First-principles data

According to DFT (PBEsol), a (11-20) film of Mn2FeCo (about 7 Å thick) (remark: doubtful) has a magnetic moment of 1.03 μB/atom.
At the HSE06 hybrid DFT level, CoNi$_{2}$Zn(100) surface (No. 139) (5.3 Å thick) (remark: doubtful: the cells may be in different spin or electronic states, so their differences needn't come from the stated change) shows a magnetic moment of 0.89 μB/atom.
According to HSE06 hybrid DFT, a (10-10) film of Mn3Cu4Ge2 (about 12 Å thick (on the ordered crystal's own axes)) has a magnetic moment of 1.32 μB/atom.
At the r2SCAN meta-GGA level, TaMnRuGa(110) surface (No. 216) (4.3 Å thick) shows a magnetic moment of 0.69 μB/atom.
According to r2SCAN meta-GGA, the (100) surface of Mn2GaGe (I4mm) (5.4 Å film) has a magnetic moment of 1.53 μB/atom.
According to DFT (PBEsol), the (010) surface of Mn2TiS4 (Cm) (4.8 Å film) has a magnetic moment of 0.56 μB/atom.
At the DFT-LDA level, the (100) surface of USiSe (I4/mmm) (7.7 Å film) shows a magnetic moment of 0.58 μB/atom.
According to DFT (PBEsol), CrGaSe$_{3}$ (No. 36) has a magnetic moment of 0.60 μB/atom.
At the r2SCAN meta-GGA level, EuCuGa$_{3}$(100) surface (No. 107) (6.3 Å thick) (remark: not the ground state) shows a magnetic moment of 1.38 μB/atom.
According to r2SCAN meta-GGA, ScMnGe (P4/nmm) has a magnetic moment of 0.82 μB/atom.
At the r2SCAN meta-GGA level, La$_{2}$NiPtO$_{6}$(010) surface (No. 14) (8.5 Å thick) shows a magnetic moment of 0.27 μB/atom.
At the BEEF-vdW level, CoAg$_{3}$Cu$_{2}$(11-20) surface (No. 156) (6.8 Å thick) shows a magnetic moment of 0.29 μB/atom.
According to r2SCAN meta-GGA, TaV2SnS8 (P2/m) has a magnetic moment of 0.25 μB/atom.
At the HSE06 hybrid DFT level, BaScIrO$_{6}$(11-20) surface (No. 149) (10.6 Å thick) shows a magnetic moment of 0.11 μB/atom.
According to HSE06 hybrid DFT, Zr$_{6}$FeCo$_{5}$ (No. 65) has a magnetic moment of 0.44 μB/atom.
According to r2SCAN meta-GGA, CoAgAl$_{5}$ (No. 8) has a magnetic moment of 0.12 μB/atom.
At the optB88-vdW level, VFe$_{4}$Pt$_{5}$ (No. 123) shows a magnetic moment of 1.27 μB/atom.
According to HSE06 hybrid DFT, the (110) surface of Ta5Fe (P4/mmm) (6.7 Å film) has a magnetic moment of 0.13 μB/atom.
According to HSE06 hybrid DFT, GdHg(110) surface (No. 221) (15.7 Å thick) has a magnetic moment of 3.92 μB/atom.
At the vdW-DF-C09 level, a (001) film of RuFeIr3 (about 10 Å thick (on the ordered crystal's own axes)) shows a magnetic moment of 0.32 μB/atom.
At the r2SCAN meta-GGA level, FePdPt$_{3}$ (No. 2) shows a magnetic moment of 0.95 μB/atom.
According to r2SCAN+rVV10, MnPt$_{3}$O$_{8}$ (No. 166) (remark: not the ground state) has a magnetic moment of 0.25 μB/atom.
According to r2SCAN meta-GGA, Ti$_{2}$TaCo$_{3}$(101) surface (No. 123) (11.0 Å thick) has a magnetic moment of 0.49 μB/atom.
At the r2SCAN meta-GGA level, Co$_{2}$Cu$_{5}$(100) surface (No. 71) (6.1 Å thick) shows a magnetic moment of 0.56 μB/atom.